## CaCuSb (#194), (11-20) face, 6.6 Å thick film
DFT (PBEsol) results
CBM depth below vacuum: 3.81 eV

## VAlO3 (#11), (010) face, 12.2 Å thick film
r2SCAN meta-GGA results
remark: not the ground state
theoretical band gap: 0.38 eV

## Y2SnTe4 (#12), (001) face, 13.5 Å thick film
r2SCAN meta-GGA results
average nearest-neighbor distance: 2.928 Å
distance between the top and bottom atomic planes of the slab: 13.09 Å
shortest interatomic distance d_min: 2.836 Å

## Y2NiZn (#123)
r2SCAN meta-GGA results
DOS near EF (about ±0.2 eV): 0.588 states/eV per atom
mean Fermi velocity ⟨vF⟩: 4.893 10⁵ m/s

## ScZr3Sn2 (#115), neutral Sn vacancy, supercell size: 24 atoms, reference: pure elements
r²SCAN+SOC results
energy of formation: 4.04 eV

## Mg5Si3 (#140), substitutional Pb impurity at the Si site (5-fold site), 8.33% Pb doping
DFT (PBEsol) results
DOS near EF (about ±0.4 eV): 0.366 states/eV per atom

## RhPd (P3m1), (11-20) surface, 8.1 Å film
HSE06 hybrid DFT results
DOS near EF (about ±0.2 eV): 0.869 states/eV per atom

## Al2GeTe (#122), (110) face, 6.3 Å thick film
MS-PBEl results
ionisation energy: 4.93 eV

## BeCdZnTe3 (#156), neutral Te antisite on the Cd site, 24 atoms/cell
DD-PBE0 results
theoretical max. energy gap near EF: 1.121 eV
theoretical energy separation between the highest filled and lowest empty states: 1.121 eV

## InAl2P3 (P3m1)
r2SCAN meta-GGA results
lattice parameter a: 3.962 Å
lattice parameter c: 19.60 Å

## TiNb2Ru3 (P-3m1), (10-10) surface, 11.4 Å film
vdW-DF3-opt2 results
work function Φ: 4.20 eV

## Rh4Pt5 (#139), (110) face, 11.6 Å thick film
TASK results
theoretical band gap: 0.00 eV